DFT results

Formula	Space group	Case	Method	Computed min. direct gap [eV]	experiment
Ag3AsSe4	Pmn21	(100) surface, 4.0 Å film	hybrid DFT (HSE06)	1.297	-
CsAgCl2	Cmcm	-	DFT (PBEsol)	2.622	-
AuAgCs<sub>2</sub>Cl<sub>6</sub>	I4/mmm, No. 139	(100) face, 10.8-Å-thick slab	DFT (PBEsol)	0.977	-
LiRbO	Pnma, No. 62	(110) face, 9.2-Å-thick slab	WC	1.466	-
MoWTa<sub>2</sub>O<sub>11</sub>	R3m, No. 160	2D form, 1-layer slab	rVV10	2.837	-
Sc<sub>2</sub>Sr<sub>2</sub>O<sub>5</sub>	C2/m, No. 12	(010) face, 8.2-Å-thick slab	DFT (PBEsol)	3.128	-
MgCN2	P63/mmc	(11-20) surface, 6.5 Å film	WC	3.401	-
CuSnBaSe<sub>3</sub>	P2<sub>1</sub>/m, No. 11	(010) face, 8.3-Å-thick slab	hybrid DFT (HSE06)	1.233	-
ramsdellite-type TiO<sub>2</sub>	-	(100) face, 18.8-Å-thick slab	DFT (PBEsol)	2.776	bulk TiO2 (anatase, I41/amd): smallest direct gap = 3.5 eV
Ga<sub>2</sub>In<sub>2</sub>PSb<sub>3</sub>	P3m1, No. 156	(11-20) face, 6.5-Å-thick slab	HISS+SOC	1.280	-
Ga<sub>4</sub>SiO<sub>8</sub>	C2/m, No. 12	(001) face, 22.6-Å-thick slab	hybrid DFT (HSE06)	2.951	-
Sr<sub>2</sub>Ba<sub>2</sub>P<sub>2</sub>O	I4/mmm, No. 139	(100) face, 4.8-Å-thick slab	sX-LDA	0.972	-
V<sub>2</sub>HfCaO<sub>8</sub>	I-4m2, No. 119	(100) face, 3.5-Å-thick slab	hybrid DFT (HSE06)	4.365	-
ZnSiO<sub>3</sub>	R3m, No. 160	(11-20) face, 11.0-Å-thick slab	sX-LDA	4.707	-
Ga4AlP5	R3m	(11-20) surface, 7.7 Å film	HSEsol	2.301	-
CaSr<sub>4</sub>O<sub>5</sub>	I4/m, No. 87	(110) face, 5.6-Å-thick slab	HISS	3.603	-
SnKH	P2<sub>1</sub>/m, No. 11	(010) face, 6.9-Å-thick slab	hybrid DFT (HSE06)	2.146	-
Sn<sub>2</sub>BaTe<sub>3</sub>	P-3m1, No. 164	(11-20) face, 9.2-Å-thick slab	optB88-vdW	1.298	-
NbAl<sub>2</sub>KO<sub>6</sub>	C2/c, No. 15	(001) face, 11.3-Å-thick slab	hybrid DFT (HSE06)	3.867	-
InRh<sub>2</sub>Nb<sub>2</sub>Sb	I-42d, No. 122	-	sX-LDA	0.572	-
Mg<sub>2</sub>GeSi<sub>2</sub>O<sub>8</sub>	C2/m, No. 12	(001) face, 22.9-Å-thick slab	MS1	3.082	-
Ti<sub>2</sub>Y<sub>2</sub>O<sub>5</sub>S<sub>2</sub>	I4/mmm, No. 139	(101) face, 7.4-Å-thick slab	HISS	2.857	bulk Ti2Y2O5S2 (I4/mmm): band gap = 1.9 eV
GaBaLiP<sub>2</sub>	C2/m, No. 12	(110) face, 7.6-Å-thick slab	HISS+SOC	1.963	-
RbI<sub>3</sub>	Pnma, No. 62	-	HISS	3.280	-